DFT results

orthorhombic tungsten cobalt phosphide (WCoP) (#62) (r²SCAN meta-GGA geometry, axes labelled c, a, b from longest to shortest) was studied in LAK + Boltzmann transport with a constant mean free path (remark: the same calculation in r2SCAN missed its lab check; the mean Hall coefficient's sign depends on the scattering that is assumed; so anisotropic that a polycrystal's value can lie far from the mean), where its ordinary Hall effect (OHE) coefficient in a weak a-axis magnetic field at 295 K (negative for electrons) equals 1.57 ×10⁻¹⁰ m³/C, its initial slope dρ_H/dB of the ordinary Hall resistivity for B ∥ b at 295 K (negative if electron-like) equals -6.49 ×10⁻¹⁰ m³/C, its weak-field ordinary Hall constant at 295 K for a c-axis field (positive if hole-like) equals -1.05 ×10⁻¹⁰ m³/C and its ordinary RH at 295 K (low-field limit, directional average, negative if electron-like) equals -1.99 ×10⁻¹⁰ m³/C.
Within HSE06 + Boltzmann transport with a constant relaxation time, LuPt (Pnma) (r2SCAN structure, axes b < c < a) (remark: the same calculation in r2SCAN missed its lab check on Hall coefficients for a constant mean free path; a component's sign depends on the scattering that is assumed) is found to have an ordinary Hall effect (OHE) coefficient in a weak a-axis magnetic field at 295 K (negative for electrons) of 0.319 ×10⁻¹⁰ m³/C, an initial slope dρ_H/dB of the ordinary Hall resistivity for B ∥ b at 295 K (negative if electron-like) of 0.464 ×10⁻¹⁰ m³/C, a weak-field ordinary Hall constant at 295 K for a c-axis field (positive if hole-like) of 1.60 ×10⁻¹⁰ m³/C and an ordinary RH at 295 K (low-field limit, directional average, negative if electron-like) of 0.793 ×10⁻¹⁰ m³/C.
Within HSE06 + Boltzmann transport with a constant relaxation time, D024 Pd3Ti (#194) (structure optimized with r2SCAN) (remark: the same calculation in r2SCAN missed its lab check on Hall coefficients for a constant mean free path) is found to have an ordinary Hall effect (OHE) coefficient in a weak a-axis magnetic field at 295 K (negative for electrons) of 20.0 ×10⁻¹⁰ m³/C, a weak-field ordinary Hall constant at 295 K for a c-axis field (positive if hole-like) of 38.8 ×10⁻¹⁰ m³/C and an ordinary RH at 295 K (low-field limit, directional average, negative if electron-like) of 26.3 ×10⁻¹⁰ m³/C.
Mo2Ni6P3 (Pmmn) (r2SCAN structure, axes a < c < b) was studied in LAK + Boltzmann transport with a constant mean free path (remark: the same calculation in r2SCAN missed its lab check), where its ordinary Hall effect (OHE) coefficient in a weak a-axis magnetic field at 295 K (negative for electrons) equals 5.96 ×10⁻¹⁰ m³/C, its initial slope dρ_H/dB of the ordinary Hall resistivity for B ∥ b at 295 K (negative if electron-like) equals 6.99 ×10⁻¹⁰ m³/C, its weak-field ordinary Hall constant at 295 K for a c-axis field (positive if hole-like) equals 5.07 ×10⁻¹⁰ m³/C and its ordinary RH at 295 K (low-field limit, directional average, negative if electron-like) equals 6.00 ×10⁻¹⁰ m³/C.
tetragonal intermetallic La2MgNi2 (#127) (structure optimized with r2SCAN) was studied in r2SCAN + spin-orbit coupling + Boltzmann transport with a constant relaxation time (remark: the same calculation in r2SCAN missed its lab check on Hall coefficients for a constant mean free path), where its ordinary Hall effect (OHE) coefficient in a weak a-axis magnetic field at 295 K (negative for electrons) equals -1.10 ×10⁻¹⁰ m³/C, its weak-field ordinary Hall constant at 295 K for a c-axis field (positive if hole-like) equals -0.007 ×10⁻¹⁰ m³/C and its ordinary RH at 295 K (low-field limit, directional average, negative if electron-like) equals -0.736 ×10⁻¹⁰ m³/C.
Within r2SCAN + Boltzmann transport with a constant relaxation time, tetragonal intermetallic LaAuBi2 (#129) (structure optimized with r2SCAN) (remark: this method missed its lab check on Hall coefficients for a constant mean free path; without dispersion, so weakly bound layers or chains may lie too far apart; may not be converged; so anisotropic that a polycrystal's value can lie far from the mean) is found to have an ordinary Hall effect (OHE) coefficient in a weak a-axis magnetic field at 295 K (negative for electrons) of -7.78 ×10⁻¹⁰ m³/C, a weak-field ordinary Hall constant at 295 K for a c-axis field (positive if hole-like) of -1.33 ×10⁻¹⁰ m³/C and an ordinary RH at 295 K (low-field limit, directional average, negative if electron-like) of -5.63 ×10⁻¹⁰ m³/C.
Heusler SnCuNi2 (structure optimized with r2SCAN) was studied in PBEsol + Boltzmann transport with a constant mean free path (remark: the same calculation in r2SCAN missed its lab check; the lattice has imaginary phonons at 295 K in one or more functionals), where its low-field ordinary Hall constant at 295 K (positive if hole-like) equals 0.082 ×10⁻¹⁰ m³/C.
YRh3B2 (P6/mmm) (r2SCAN structure) was studied in r2SCAN + spin-orbit coupling + Boltzmann transport with a constant relaxation time (remark: the same calculation in r2SCAN missed its lab check on Hall coefficients for a constant mean free path; a component's sign depends on the scattering that is assumed; so anisotropic that a polycrystal's value can lie far from the mean), where its ordinary Hall effect (OHE) coefficient in a weak a-axis magnetic field at 295 K (negative for electrons) equals 1.62 ×10⁻¹⁰ m³/C, its weak-field ordinary Hall constant at 295 K for a c-axis field (positive if hole-like) equals -1.89 ×10⁻¹⁰ m³/C and its ordinary RH at 295 K (low-field limit, directional average, negative if electron-like) equals 0.453 ×10⁻¹⁰ m³/C.
Within r2SCAN + spin-orbit coupling + Boltzmann transport with a constant relaxation time, cubic tungsten nickel nitride (W3Ni2N) (#213) (structure optimized with r2SCAN) (remark: the same calculation in r2SCAN missed its lab check on Hall coefficients for a constant mean free path) is found to have a low-field ordinary Hall constant at 295 K (positive if hole-like) of 2.45 ×10⁻¹⁰ m³/C.
Zr5Pb3Te (P63/mcm) (r2SCAN structure) was studied in PBEsol + Boltzmann transport with a constant mean free path (remark: the same calculation in r2SCAN missed its lab check), where its ordinary Hall effect (OHE) coefficient in a weak a-axis magnetic field at 295 K (negative for electrons) equals 14.2 ×10⁻¹⁰ m³/C, its weak-field ordinary Hall constant at 295 K for a c-axis field (positive if hole-like) equals -17.2 ×10⁻¹⁰ m³/C and its ordinary RH at 295 K (low-field limit, directional average, negative if electron-like) equals 3.71 ×10⁻¹⁰ m³/C.
Within LAK + Boltzmann transport with a constant relaxation time, A15 Nb3Al (Pm-3n) (r2SCAN structure) (remark: the same calculation in r2SCAN missed its lab check on Hall coefficients for a constant mean free path; the lattice has imaginary phonons at 295 K in one or more functionals) is found to have a low-field ordinary Hall constant at 295 K (positive if hole-like) of -0.536 ×10⁻¹⁰ m³/C.
Within PBEsol + Boltzmann transport with a constant relaxation time, orthorhombic intermetallic La3Os (#62) (DFT-r2SCAN optimised structure, c0 < a0 < b0) (remark: the same calculation in r2SCAN missed its lab check on Hall coefficients for a constant mean free path) is found to have an ordinary Hall effect (OHE) coefficient in a weak a-axis magnetic field at 295 K (negative for electrons) of -4.64 ×10⁻¹⁰ m³/C, an initial slope dρ_H/dB of the ordinary Hall resistivity for B ∥ b at 295 K (negative if electron-like) of -5.82 ×10⁻¹⁰ m³/C, a weak-field ordinary Hall constant at 295 K for a c-axis field (positive if hole-like) of -21.2 ×10⁻¹⁰ m³/C and an ordinary RH at 295 K (low-field limit, directional average, negative if electron-like) of -10.5 ×10⁻¹⁰ m³/C.